First-principles data

- third transition state in the aqueous cleavage of the Si-N bond of Si(OSiH3)2(NH2)-NHSiH3 (a cluster model of silicon oxynitride) by HF, 3 further explicit waters, etchant at 1 mol/L, associative path; at this point: 2 H transfers: ωB97M-V/SMD//B3LYP-D4 Wiberg bond index (WBI) for the Si-N bond to the departing group 0.55, intrinsic atomic orbital (IAO) charge on the Si center 1.80 e, IAO partial charge of the leaving nitrogen atom -1.04 e
- amorphous In-Ga-Zn-O (In:Ga:Zn = 3:1:2), Zn atom (bonded to 4 O; 3.83 Å from the defect) at an O vacancy holding two H (charge 0; as two H on metals; the missing O was bonded to 1 In, 1 Ga and 2 Zn; nearest metals Zn at 1.9 Å, Ga at 1.9 Å, Zn at 2.2 Å, In at 2.8 Å and Ga at 3.4 Å): DFT (r2SCAN) (remark: not checked against measurements; a learned potential made the glass; with the core hole its sign may differ) Zn 1s binding energy shift in the initial-state approximation, relative to the Zn mean in the pristine film -0.04 eV, initial-state Zn 1s core-level shift (CLS) from the same atom's binding energy in the pristine structure -0.15 eV
- stacking fault on (1 1 0) with displacement vector 1/4[1 -1 1] in C11b WSi2: r2SCAN + Landauer transport (remark: this method missed its lab check on pure metals' clean boundaries; sensitive to the cell, as the crystal has few channels) resistance-area product 27.5 fΩ m², mean probability of electron backscattering at the interface 78.4 %, Landauer conductance per unit area 0.02846 ×10¹⁵ S/m²
- subsurface interstitial S under the Ir(111) surface, 1.7 S atoms/nm², most stable site up to 2.15 Å deep: rev-vdW-DF2 (remark: metastable, as a structure with a displaced host atom lies lower) S height above the topmost atoms of the clean surface 0.08 Å, r(S–nearest Ir) 2.14 Å, Bader net atomic charge Q(S) -0.16 e
- GeF3⁻ formation from gaseous GeF3I by electron-induced ion-pair dissociation with loss of I⁺: CCSD(T)//ωB97X-D3(BJ) (remark: not checked against measurements) thermodynamic threshold (T = 0 K) 9.27 eV
- cubic zinc-blende Al0.83Sc0.17N with 16.7% of the cations substituted by Ga, fully relaxed, single Al32Sc8Ga8N48 SQS: HSE06 on r2SCAN+rVV10 geometries (remark: this method missed its lab check) calculated energy gap (counting any defect levels) 4.3 eV
- monoclinic ZrO2 (space group P21/c), Ce on Zr's site: DD-RSH-CAM (remark: less sure for a partly filled d or f shell; a charge may not be stable; not checked against measurements) (-1/-2) charge transition level above the VBM 6.21 eV, (-1/-2) charge transition level below the CBM 0.08 eV
- TiO2/GeO2 superlattice (rutile phase, (100) stacking), layers alternately 7 and 1 cation planes thick, unstressed cell, SG P2/m: r2SCAN+rVV10 (remark: not checked against measurements) average Ti bond length 1.952 Å, shortest Ti–ligand distance 1.922 Å, effective coordination number of Ti 6, maximum Ti displacement from the ideal position 0.07 Å, average Ge bond length 1.905 Å, shortest Ge–ligand distance 1.888 Å
- amorphous In-Ga-Zn-O (In:Ga:Zn = 3:1:1), O atom (bonded to 1 In and 2 Ga; 3.60 Å from the defect) at interstitial H (charge -1; as a hydroxyl; nearest metals In at 2.7 Å, In at 2.7 Å, In at 3.0 Å, In at 3.3 Å and In at 3.5 Å): DFT (r2SCAN) (remark: not checked against measurements; a learned potential made the glass; it may ionize in a larger cell; metals trap two of the electrons, and in HSE06 such forms are almost never as stable as charge +1; without the cell's charged background, about 0.2 eV higher per unit of positive charge; with the core hole its sign may differ) O 1s binding energy shift in the initial-state approximation, relative to the O mean in the pristine film 0.07 eV, initial-state O 1s core-level shift (CLS) from the same atom's binding energy in the pristine structure 0.02 eV
- aqueous [SnCl(H2O)5]³⁺, octahedral, singlet: ωB97M-V/SMD//B3LYP-D4 with no outer waters HOMO level -12.263 eV, energy of the lowest unoccupied molecular orbital (which may be diffuse) -1.224 eV, implicit solvation energy -2066.4 kJ mol⁻¹, μ about the COM 17.06 D
- gas-phase reaction NbBr3 → NbBr2 + Br: a collision-limit estimate on r2SCAN-D4//PBE0-D3(BJ) with Lindemann falloff (remark: not checked against measurements) log10 of the upper limit to the rate constant in s⁻¹ at 300 °C in 100 Pa of N2 -19.3
- gaseous HfF4(thf)⁺, doublet, in loosely held pieces, cation of: tetrafluoro(tetrahydrofuran)hafnium: ωB97X-D3(BJ) ZPE 3.350 eV
- single gas-phase pair of neutral Sc and Nb atoms, lowest-lying state found, measured from the free-atom dissociation limit: scalar-relativistic PBE0 (remark: not checked against measurements) interaction potential at an internuclear distance of 0.6 Å 860.4 eV, interaction potential at an internuclear distance of 0.7 Å 516.8 eV, interaction potential at an internuclear distance of 0.8 Å 308.7 eV, interaction potential at an internuclear distance of 0.9 Å 186.3 eV, interaction potential at an internuclear distance of 1 Å 116.8 eV, interaction potential at an internuclear distance of 1.1 Å 73.31 eV
- Sc3PbC (space group Pm-3m), r2SCAN structure: r2SCAN + Boltzmann transport with a constant mean free path (remark: not checked against measurements) transverse orbital magnetoresistance ratio averaged over three axes for field times mean free path of 100 T nm 0.26 %, transverse orbital magnetoresistance ratio averaged over three axes for field times mean free path of 1000 T nm 11 %, orbital Δρ/ρ (B ∥ I, three-axis average, Bℓ = 100 T nm) 0.055 %, orbital Δρ/ρ (B ∥ I, three-axis average, Bℓ = 1000 T nm) 1.3 %
- pristine W(110), surface W atom (bonded to 10 W, and to F of the adsorbate; 0.1 Å above the adsorbate-free surface's top heavy atom; one of 3 alike) beside intact adsorbed HfF4, θ = 0.88 nm⁻²: r2SCAN+rVV10 shortest W–W bond 2.71 Å, longest W–W bond length 3.22 Å, W–F bond length to the adsorbate 2.16 Å
- C (space group Fd-3m, cubic), substitutional F, defects of charge +1 at 1 × 10²⁰ cm⁻³, no scattering by free electrons or holes: HSE06 (partly with r2SCAN force constants) + T-matrix and Boltzmann transport (remark: the same calculation in r2SCAN missed its lab check on dopants that give free carriers; from a small supercell, whose images affect the defect strongly) lattice thermal conductivity at 300 K with defect scattering from the mass difference only 1830 W m⁻¹ K⁻¹, κ_L (300 K, defect IFC perturbation only) 695 W m⁻¹ K⁻¹
- amorphous SiO2 with 4.1 OH/nm², reaction O-H* + SiH3Cl → O-SiH3* + HCl, 1.45 nm² periodic slab model: r2SCAN+rVV10 (remark: one patch of a glass that a learned potential made; the reference surface relaxed to a lower form; the slab has a lower form) QTAIM charge of the reacting O atom at the transition state -1.50 e, QTAIM charge of the reacting H atom at the transition state 0.65 e, QTAIM charge of the reacting Si atom at the transition state 2.87 e, QTAIM charge of the reacting Cl atom at the transition state -0.76 e
- Cu (space group Fm-3m, cubic), In on Cu's site at the intrinsic stacking fault on (111): DFT (r2SCAN) (remark: not checked against measurements) segregation energy at the site closest to the fault plane (negative = bound) -0.068 eV
- gaseous RuI4⁻, sextet, anion of: ruthenium tetraiodide: ωB97M-V//ωB97X-D3(BJ) (remark: a ground state's spin is unsure) electronic energy of the quartet relative to the sextet 0.02 eV, E_el(doublet) − E_el(sextet) 0.05 eV
- hydroxylated α-Al2O3(1-102), with 4.1 terminal OH and 4.1 bridging OH per nm², etch step *Al + *OH + HBr(g) → *Al-Br + H2O(g) (HBr turning OH into H2O), in-plane supercell area: 1.22 nm2: RPBE//r2SCAN+rVV10 (remark: not checked against measurements) overall reaction energy, separated reactants to separated products 0.07 eV, reaction energy from the separated reactants to the separated products, at the best site found -0.28 eV, energy change from the separated reactants to the products as adsorbed, desorption not included -0.81 eV
- bare (100) face of TiN, Si atom (bonded to O and 3 C) of intact adsorbed SiMe3(OEt), θ = 0.86 nm⁻²: r2SCAN on r2SCAN+rVV10 geometries ground-state q_Bader(Si) 2.89 e
- gas-phase dissociative electron attachment e⁻ + Ga(EtCp)Me → Ga(EtCp) + CH3⁻: PBE0-D3(BJ)//ωB97X-D3(BJ) (remark: not checked against measurements) thermodynamic threshold (T = 0 K) 0.43 eV
- substitutional Hf at a site 1.2 Å below the Rh(110) surface: RPBE on rescaled rev-vdW-DF2 geometries (remark: the same calculation in rev-vdW-DF2 missed its lab check on pure metals) substitution energy E_sub (Hf on the Rh site, elemental solid reference states) -2.78 eV, segregation energy relative to the equivalent site 5.2 Å below the surface (negative if this site is favored) -0.33 eV
- phosphosilicate glass with one P to eight Si (modelled as Si32P4O74), reaction P-O + H2 → P-H + H-O of one molecule with one P-O bond, at one 1.57 Å bond picked as typical, with the attacked P bonded to 4 O, and the leaving O to 1 P and 1 Si at an angle of 153° to the bond: r2SCAN+rVV10 (remark: the glass is a bond-switching model; the highest of 2 saddles; the H passes by way of another atom; a higher saddle may lie on the way) zero-point energy correction to the transition-state energy relative to the free gas and the empty glass 0.14 eV
- amorphous oxide of In and Ga in the atomic ratio 1:5, Ga atom (bonded to 4 O; 3.43 Å from the defect) at an O vacancy holding one H (charge +1; as H on metal; the missing O was bonded to 3 Ga; nearest metals Ga at 1.9 Å, Ga at 2.1 Å, Ga at 2.3 Å, In at 3.0 Å and Ga at 3.4 Å): DFT (r2SCAN) (remark: not checked against measurements; a learned potential made the glass; without the cell's charged background, about 0.2 eV higher per unit of positive charge; with the core hole its sign may differ) Ga 1s binding energy shift in the initial-state approximation, relative to the Ga mean in the pristine film 0.17 eV, initial-state Ga 1s core-level shift (CLS) from the same atom's binding energy in the pristine structure 0.22 eV
- BaPt2 (space group Fd-3m, cubic), r2SCAN-relaxed structure: r2SCAN + spin-orbit coupling + Boltzmann transport with a constant relaxation time (remark: the same calculation in r2SCAN missed its lab check on Hall coefficients for a constant mean free path; the mean Hall coefficient's sign depends on the scattering that is assumed) weak-field ordinary Hall coefficient at 295 K 2.53 ×10⁻¹⁰ m³/C
- CH2CC(a) → CHCC(a) + H(a) on the Mo(321) facet: RPBE//rev-vdW-DF2 activation energy from the adsorbed reactant 0.57 eV
- aqueous-phase scission of the aluminum–nitrogen bond in Al(OH)2(H2O)-NHAl(OH)2(H2O) (a molecular model for AlN) by HBr, etchant conc. 1 M, its parts pre-associated, 3 added explicit waters, alternate to the lowest path located, metal takes up the entering group first: ωB97M-V/C-PCM//B3LYP-D4 (remark: this method missed its lab check; the metal has fewer neighbors than in many solids, so may react far more easily than its film; the metal may hold too few waters; ωB97M-V's barriers on metals are below measured ones; forms with a further bridge, which can be much lower, were left out) free energy of activation ΔG_act (25 °C, max. rise from reactants or any prior minimum) 69.4 kJ mol⁻¹
- amorphous In-Zn oxide (In:Zn = 1:5), Zn atom (with a share of the trapped electrons; neighbours O at 1.90 and 2.08 Å; nearest metal Zn at 2.73 Å; 2.59 Å from the defect) at an O vacancy holding one H (charge -1; as H on metal; the missing O was bonded to 4 Zn; nearest metals Zn at 1.8 Å, Zn at 1.9 Å, Zn at 2.4 Å, Zn at 2.6 Å and Zn at 3.2 Å): DFT (r2SCAN) (remark: a learned potential made the glass; it may ionize in a larger cell; metals trap two of the electrons, and in HSE06 such forms are almost never as stable as charge +1) defect-induced increase in the s-electron population of the atom's sphere 0.17
- amorphous In-Ga-Zn-O (In:Ga:Zn = 2:1:2), H atom (neighbours Ga at 1.74 Å (which has 4 O), Ga at 1.76 Å (4 O); nearest O at 2.35 and 2.40 Å) at interstitial H (charge -1; as H on metal; nearest metals Ga at 1.7 Å, Ga at 1.8 Å, In at 2.7 Å, Zn at 3.0 Å and Ga at 3.3 Å): LAK on r2SCAN geometries (remark: such values missed their lab check, which had only other elements; a learned potential made the glass; usually not the lowest form at this charge) ²H quadrupole coupling constant C_Q -0.046 MHz, quadrupole asymmetry parameter η 0.85
- pristine Ru(0001), surface Ru atom (bonded to 9 Ru, and to N of the adsorbate; 0.1 Å above the adsorbate-free surface's top heavy atom) beside intact adsorbed tBuNH2, θ = 0.99 nm⁻²: r2SCAN+rVV10 shortest Ru–Ru bond 2.62 Å, longest Ru–Ru bond length 2.74 Å, Ru–N bond length to the adsorbate 2.22 Å
- gas-phase reaction SiCl2F2 → SiClF2 + Cl: a collision-limit estimate on ωB97M(2)//PBE0-D3(BJ) with Lindemann falloff (remark: not checked against measurements) log10 of the upper limit to the rate constant in s⁻¹ at 300 °C in 100 Pa of N2 -27.1